Computed values

Q: What does r2SCAN give for Al substituting for Si at the Σ9 (221)[1-10] symmetric tilt grain boundary in fluorite CoSi2 (substituting for Si 2.0 Å from the boundary plane, one solute atom per 1.27 nm²) (remark: not checked against measurements)?
A: The impurity segregation energy with respect to a substitutional lattice site in bulk CoSi$_2$ (negative if bound) is 0.11 eV.